At the LAK on r2SCAN geometries level, an O atom (bonded to 2 In, 1 Ga and 1 Zn; 3.99 Å from the defect) at interstitial H (charge -1; as a hydroxyl; nearest metals In at 2.7 Å, In at 2.7 Å, In at 2.7 Å, In at 2.8 Å and Ga at 3.1 Å) in amorphous In-Ga-Zn oxide (In:Ga:Zn = 3:1:1) (remark: such values missed their lab check; a learned potential made the glass; metals trap two of the electrons, and in HSE06 such forms are almost never as stable as charge +1; includes a lasting rearrangement of the glass) shows a ¹⁷O quadrupole coupling C_Q (eQV_zz/h) of 1.45 MHz. According to r2SCAN on HSE06 geometries, the Li-H pair (Li_Ga–H_i) in β-gallium oxide (charge 0, spin 1/2, on the Ga site with 4 O at a mean 1.84 Å, about C1 symmetry, nucleus: H with 1 O at 0.97 Å, part of the defect, 3.36 Å from the atom with the most spin) has an isotropic ¹H HFCC a_iso of -0.41 MHz, a ¹H dipolar hyperfine coupling T (A∥ = a_iso + 2T) of 1.56 MHz and a spin density integrated over the atom's Voronoi cell of 0.000 electrons.